DFT results

2H-LiNbS2 (P63/mmc) by r²SCAN -> vibrational free energy (50 K) 51 meV/atom, vibrational free energy (100 K) 50 meV/atom, vibrational free energy (200 K) 41 meV/atom, vibrational free energy (298 K) 23 meV/atom, vibrational free energy (600 K) -71 meV/atom, vibrational free energy (1000 K) -254 meV/atom